Calculated properties

PtPd4Bi, (010) thin film, approximately 8 Å thick, indexed in the ordered unit cell, with Ni on the outermost Pd sites by DFT-HSE06 -> theoretical band gap 0.00 eV
MgZn6Ga2 (Immm, orthorhombic), (010) surface plane, 3.7 Å slab by DFT-HSE06 -> theoretical band gap 0.00 eV
barite (barium sulfate), (100) surface plane, 4.4 Å slab by DFT-HSE06 -> theoretical band gap 6.56 eV
Y3CuZn2 (P4/mmm, tetragonal), (101) surface plane, 6.6 Å slab by SG4 -> theoretical band gap 0.00 eV